Computed values

According to rev-vdW-DF2, surface-bound CCHCHCHC on silicon-terminated Mo5Si3(110) (remark: this method missed its lab check) has a formation energy (against CH4(g) and H2(g)) of 5.62 eV. At the binary-encounter-Bethe (BEB) theory on Hartree-Fock orbitals with an ωB97M-V threshold level, gaseous InCl2(OSiH3) (name: dichloro(siloxo)indium) (remark: not checked against measurements) shows a peak total electron-impact ionization cross section of 14.7 Å² and an electron energy at the peak of the ionization cross section of 76 eV. According to r2SCAN, an O atom (neighbours Ga at 1.85 Å (which has 3 O), Ga at 1.90 Å (4 O), In at 2.14 Å (5 O); 2.93 Å from the defect) at an O vacancy holding one H (charge -1; as H on metal; the missing O was bonded to 1 Ga and 3 Zn; nearest metals Ga at 1.7 Å, Zn at 2.0 Å, Zn at 2.5 Å, Zn at 2.6 Å and Zn at 3.3 Å) in amorphous multicomponent oxide with In, Ga and Zn cations in a mole ratio of 1:1:4 (remark: not checked against measurements; a learned potential made the glass; it may ionize in a larger cell; metals trap two of the electrons, and in HSE06 such forms are almost never as stable as charge +1; includes a lasting rearrangement of the glass; without the cell's charged background, about 0.2 eV higher per unit of positive charge; with the core hole its sign may differ) has an initial-state O 1s binding-energy shift (relative to its element's mean in the defect-free film) of -0.30 eV and an initial-state O 1s binding-energy shift (relative to the same atom without the defect) of -0.56 eV. At the r2SCAN+rVV10 level, an I atom (bonded to 2 Ru and Al of the surface) of reacted TiI4 (split into I3Ti (on Al and Ru) and I (on Al and Ru)) on clean (110) surface of RuAl (surface concentration Γ = 1.00 nm⁻²) (remark: other products may be lower) shows a bond length I-Ru (to the surface) of 2.80 Å, a bond length I-Al (to the surface) of 2.82 Å and a height above the adsorbate-free surface's top heavy atom of 2.3 Å. At the LC-ωPBE-D3(BJ)/SMD//B3LYP-D4 level, the aqueous oxidation of the Si-P bond of SiH2(OH)-PH2 (a cluster model of phosphorus-doped silicon) by H2O2 (1 M etchant, +3 explicit H2O, multi-step oxidation) (remark: this method missed its lab check) shows a Gibbs energy of the reactant complex relative to the separated reactants (25 °C) of 24.4 kJ/mol, a Gibbs energy of the first intermediate relative to the separated reactants (adduct, 25 °C) of 79.8 kJ/mol, a Gibbs energy of the second transition state relative to the separated reactants (H transfer, 25 °C) of 89.4 kJ/mol, a Gibbs energy of the second intermediate relative to the separated reactants (adduct, 25 °C) of 46.0 kJ/mol, a Gibbs energy of the third transition state relative to the separated reactants (P-O forms, Si-P breaks, O-O breaks and 2 H transfers, 25 °C) of 125.2 kJ/mol and a Gibbs energy of the product complex relative to the separated reactants (25 °C) of -401.4 kJ/mol. According to transition-state theory on rev-vdW-DF2//r2SCAN+rVV10, the reaction O-H* + Mo(NtBu)2(NMe2)2 → O-Mo(NtBu)2(NMe2)* + HNMe2 (Mo(NtBu)2(NMe2)2 = bis(tert-butylimido)bis(dimethylamido)molybdenum) on β-Si3N4(0001) with mixed OH/NH termination (6.0 and 6.0 groups per nm², respectively) (supercell area 1.50 nm², p_gas = 10 Pa) (remark: this method missed its lab check on sticking probabilities; a lower path may exist; the saddle may be that of another motion; the slab has a lower form) has a log10 of the net rate per site in s⁻¹, ignoring competing reactions (150 °C) of 4.1, a log10 of the net rate per site in s⁻¹, ignoring competing reactions (250 °C) of 3.2, a log10 of the net rate per site in s⁻¹, ignoring competing reactions (350 °C) of 2.0 and a log10 of the net rate per site in s⁻¹, ignoring competing reactions (450 °C) of 1.1. According to rev-vdW-DF2 with HSE06 band edges, a calcium-for-indium substitution in bixbyite indium oxide (Wyckoff position 24d, 6 O neighbors, mean distance 2.19 Å, chemical potentials referenced to the elemental phases (Δμi = 0)) (remark: not checked against measurements) has a formation energy with Fermi level in mid gap of -1.13 eV and a most stable charge with Fermi level in mid gap of -1 e. According to CCSD(T)//ωB97X-D3(BJ), the gas-phase bond fission of WCl3(OH) yielding WCl2(OH) + Cl (remark: not checked against measurements) has a bond dissociation energy at 0 K of 3.68 eV. At the DD-PBE0 on r2SCAN geometries level, an extra La atom in amorphous SiO2 (mean over cells' lowest sites) (remark: not checked against measurements; a learned potential made the glass) shows a transition level above valence band (+3/+1) of 5.27 eV and a transition level above valence band (+1/0) of 7.56 eV. According to rev-vdW-DF2, CH3CH(CH2)CH3 ligand detachment from Rh(CH3CH(CH2)CH3)F3* to give RhF3* and CH3CH(CH2)CH3* on the Al/Rh termination of RhAl(110) (remark: this method puts whole depositions too far uphill) has a reaction energy (each species adsorbed separately) of 1.16 eV. At the RPBE on r2SCAN geometries level, Sn at an Ta site in a-Ta4N5 (average over sites) (remark: not checked against measurements; a learned potential made the glass; only 2 sites gave a value; sites were chosen for an easy hop of the host's atom) shows a binding energy to a neighbouring Ta vacancy (positive if they attract) of 0.60 eV. According to rev-vdW-DF2, W in place of one N atom 0.8 Å below the N-terminated ε-TaN(10-11) surface (W relaxes off the site) (remark: this method missed its lab check on pure metals; reference state: metastable, as a structure with a displaced host atom lies over 1 eV lower) has a segregation energy (from the like site 4.8 Å deep, negative if this site is favored) of -6.28 eV. According to r2SCAN+rVV10, N2 on amorphous Al2O3 bearing 7.2 nm⁻² F (associative (non-dissociative) adsorption at 0.90 nm⁻²) (remark: one small patch, and a learned potential made the glass; the surface is metastable, as it has a lower form) has a net Bader charge on the adsorbate of 0.00 e and a vacuum level shift on adsorption of -0.38 eV. According to r2SCAN ΔSCF on r2SCAN+rVV10 geometries, a surface Ni atom (bonded to H, 6 Al and 4 Ni, and to Si of the adsorbate; level with the adsorbate-free surface's top heavy atom; one of 2 alike) beside intact adsorbed SiH2(NMe2)2 on clean (110) surface of NiAl (surface concentration Γ = 1.08 nm⁻²) (remark: its lab check passed, but had no case like this) has a core-level Ni 2p3/2 binding energy (from the Fermi level, calibrated to one measured line) of 853.38 eV, a core-level Ni 2p3/2 binding-energy shift (relative to the substrate's own line) of 0.51 eV, an initial-state part of the Ni 2p3/2 shift (relative to the substrate's own line) of 0.51 eV and a final-state (screening) part of the Ni 2p3/2 shift (relative to the substrate's own line) of 0.00 eV. At the LAK on r2SCAN geometries level, a Zn atom (bonded to 4 O; 2.65 Å from the defect) at interstitial H (charge -1; as a hydroxyl; nearest metals Ga at 2.4 Å, Zn at 2.5 Å, Ga at 2.6 Å, Zn at 2.6 Å and Zn at 3.0 Å) in underdense amorphous InGaZnO4 of density 5.24 g/cm³ (remark: such values missed their lab check; a learned potential made the glass; metals trap two of the electrons, and in HSE06 such forms are almost never as stable as charge +1; includes a lasting rearrangement of the glass) shows a quadrupole coupling C_Q of ⁶⁷Zn of -24.0 MHz. According to ωB97X-D3(BJ), the product complex of the gas-phase ligand exchange Rh(acac)(cod) + Al(CH3)3 → Rh(CH3)(cod) + Al(acac)(CH3)2 (singlet; acac: acetylacetonate, cod: 1,5-cyclooctadiene) has a Al-O distance (bond that the reaction forms) of 1.85 Å and a Al-O Mayer bond order (bond that the reaction forms) of 1.35. According to HISS, hydrogen interstitial near the heterointerface of an amorphous Hf0.5Zr0.5O2 film on amorphous SiO2 (4.5 Å inside a-Hf0.5Zr0.5O2 from interface 1, coordinated by 1 O (q = +2) or by 1 Hf and 1 Zr (q = -2), EF = EV of a-Hf0.5Zr0.5O2, H2 molecule reference) (remark: one site in one model; the H stays a proton, with its electrons on the stack's own atoms; not checked against measurements) has a formation energy (charge 0) of 1.73 eV. According to RPBE on rescaled r2SCAN geometries, the F-F pair (F on Cu's site) in Cu [Fm-3m] (108-site supercell) (remark: the same calculation in r2SCAN missed its lab check on indium's pairs in Cu and Ag; the two sharing one site, which wasn't tried, may be lower) has a binding energy (of the most stable configuration found, positive if they attract) of 0.469 eV. At the r2SCAN level, an O atom (bonded to 4 In; 3.80 Å from the defect) at interstitial H (charge +1; as a hydroxyl; nearest metals In at 2.5 Å, In at 2.7 Å, In at 2.7 Å, In at 2.9 Å and In at 3.0 Å) in amorphous In-Ga-O with In:Ga = 3:1 (remark: such values missed their lab check; a learned potential made the glass; includes a lasting rearrangement of the glass) shows a quadrupole coupling C_Q of ¹⁷O of -2.27 MHz and a field-gradient asymmetry η of 0.56. According to binary-encounter-Bethe (BEB) theory on Hartree-Fock orbitals with an ωB97M-V threshold, gaseous IrCp(NCMe) (name: (acetonitrile)(cyclopentadienyl)iridium) (remark: not checked against measurements; Hartree-Fock's electronic state may differ from DFT's) has a total electron-impact ionization cross section at 50 eV of 24.4 Å², a total electron-impact ionization cross section at 70 eV of 25.4 Å², a total electron-impact ionization cross section at 100 eV of 24.5 Å², a total electron-impact ionization cross section at 200 eV of 19.4 Å², a total electron-impact ionization cross section at 500 eV of 11.3 Å² and a total electron-impact ionization cross section at 1000 eV of 6.87 Å². According to HSE06 on r2SCAN+rVV10 geometries, Gd–Ce co-doped polar o-phase ZrO2 (Pca2_1) with Gd on 6.25% and Ce on 3.12% of cation sites, compensated by vacancies on 1.56% of O sites (zero external stress, single Zr29Gd2CeO63 SQS cell, concerted ferroelectric switching via tetragonal geometry) (remark: 4f levels left out) has a calculated band gap (at the transition state) of 3.88 eV. According to PW6B95-D3(BJ)//ωB97X-D3(BJ), the homogeneous gas-phase protolytic reaction between GeH4 and HI producing GeH3I and H2 has a reaction enthalpy at 298 K of -65.9 kJ/mol. According to r2SCAN+rVV10, polar orthorhombic (Pca21) ZrO2 with Gd on 3.12% of the cation sites and Ta on 3.12% of the cation sites (stress-free, one quasi-random Zr30GdTaO64 cell, uniform polarization reversal with the polar and spacer layers swapping roles) (remark: not checked against measurements) has an energy of the reversed state relative to the start, with the dopants left in place of 0.0 meV per formula unit and a spontaneous polarization (half the charge switched along c) of 53.4 μC/cm². According to harmonic transition-state theory on rev-vdW-DF2, the reaction SiHOC(CH3)(CHC(CH3)(O))* → SiOC(CH3)(CHC(CH3)(O))* + H* on Ni/Si-terminated NiSi(111) (remark: this method missed its lab check on barriers; the saddle has no imaginary mode on a rigid slab; the saddle is mainly another motion than the bond's breaking) has a log10 of the forward rate constant in s⁻¹ (200 °C) of 6.8, a log10 of the forward rate constant in s⁻¹ (300 °C) of 7.6 and a log10 of the forward rate constant in s⁻¹ (400 °C) of 8.2.